| Compound | Symmetry | Case | Theory | Remark | Result |
|---|---|---|---|---|---|
| ScIr2Cd | Fm-3m | on the lattice of ScIr2In | SCAN | - | D(E) averaged from about 0.2 eV below to about 0.2 eV above EF 0.490 states/eV per atom; average vF 6.506 10⁵ m/s |
| Ni2W | #12 | - | r2SCAN meta-GGA | - | average nearest-neighbor distance at the 12-coordinate Ni site 2.581 angstrom |
| NbO8TaY2 | #3 | - | DD-RSH-CAM | - | computed energy band gap 6.26 eV |
| C2N2NbTi3 | #166 | at 3 GPa | PET-MAD-S 1.6 (machine-learned potential) | - | V/N 10.1 A^3/atom |
| C6N6NiZn | #225 | - | vdW-DF2 | doubtful: it includes the strain energy of another functional's geometry | enthalpy of formation 0.28 eV/atom |
| Al5AsGaP5 | #156 | -2.4% biaxial strain in the (0001) plane | DFT (PBEsol) | - | hole effective mass mh* harmonically averaged over directions 0.364 m_0; energy relative to the unstrained structure 14.39 meV atom⁻¹; half-trace of the in-plane stress tensor (compression negative) -4.707 GPa |
| Ti2Co3Al3 | P4mm | - | r2SCAN meta-GGA | - | lattice constant a 3.769 angstrom; unit-cell parameter c 7.396 angstrom; density ρ 5.588 g/cm³; average nearest-neighbor distance ⟨dNN⟩ 2.511 angstrom |
| GeMg3P6Si2 | #5 | - | SevenNet-l3i5 (machine-learned potential) | - | enthalpy of formation -0.34 eV/atom |
| ordered Sn0.5Ge0.5O2 | #65 | +1.2% biaxial strain in the (100) plane | DFT (PBEsol) | - | hole effective mass mh* harmonically averaged over directions 1.398 m_0; energy relative to the unstrained structure 4.523 meV atom⁻¹; half-trace of the in-plane stress tensor (compression negative) 5.708 GPa |
| Co8Ir2Ni | #12 | - | r2SCAN meta-GGA | - | D(E) averaged from about 0.4 eV below to about 0.4 eV above EF 0.929 states/eV per atom; near-EF spin polarization -63.00 %; largest local magnetic moment (spin contribution) 2.007 μB |
| NiPt3Se4 | #69 | on the lattice of NiPt3S4 | SCAN | doubtful: the gap is so narrow that the bands may be crossed or inverted | computed min. direct gap 0.194 eV |
| BiScOS2 | P4/nmm | - | MACE-MPA-0 (machine-learned potential) | without LO-TO splitting | top zone-centre optical mode 533 cm-1 |
| Al3AsSb2 | #63 | -1.2% uniaxial strain along [001] | HSE06 hybrid DFT | - | computed energy band gap 0.00 eV |
| InAl3PSb3 | Pmm2 | - | MACE-MPA-0 (machine-learned potential) | - | lowest q = 0 optical phonon frequency ν_opt (minus sign if imaginary) 44.89 cm-1 |
| Nb3Ru5Ni4 | Pmmm | -2% biaxial strain in the (100) plane | HISS | - | D(E) averaged from about 0.4 eV below to about 0.4 eV above EF 0.434 states/eV per atom; energy relative to the unstrained structure 15.70 meV atom⁻¹; half-trace of the in-plane stress tensor (compression negative) -9.800 GPa |
| AlAs2Ga4Sb3 | #44 | +2% biaxial strain in the (100) plane | r2SCAN meta-GGA | - | V/N 27.2 A^3/atom |
| Ir7Ni3 | #12 | +2.25% biaxial strain in the (001) plane, other dimensions held | BEEF-vdW | doubtful | magnetic moment 0.29 μB per atom |
| Cl2NbSe2 | - | 2D sheet, +2% uniaxial strain in its plane, at right angles to a shortest lattice vector | DFT-LDA | - | E_vac − E_CBM 4.39 eV |
| CGaMnTa | #187 | - | TASK | - | magnetic moment 0.68 μB per atom |
| Fe4Ni2Pt3 | #12 | - | DFT (PBEsol) | - | average nearest-neighbor distance at the 12-coordinate Ni site 2.603 angstrom |
| Ti6PdSe2 | P-62m | - | DFT-LDA | - | D(E) averaged from about 0.2 eV below to about 0.2 eV above EF 0.633 states/eV per atom |
| Se3SiYb4 | #65 | - | DFT (PBEsol) | - | computed energy band gap 0.00 eV |
| AlCFeNi2 | #123 | - | PET-OMat-S (machine-learned potential) | - | V/N 10.6 A^3/atom |
| RbSc5Te8 | C2/m | +1% uniaxial strain along [100] | r2SCAN meta-GGA | - | distance from rubidium to the furthest atom in its first coordination sphere 4.213 angstrom; average transverse strain -0.243 % |